Computed values

Tl2Cd2S3O12 in P212121 / r²SCAN / electron density-of-states effective mass 5.3 m₀ / conduction band effective density of states Nc at room temperature 3e+20 per cm³ / energy offset of the second conduction band from the first 0.00 eV / hole effective mass mh* 13 m₀ / hole DOS mass mdh 13 m₀ / effective density of states for holes at room temperature 1.1e+21 per cm³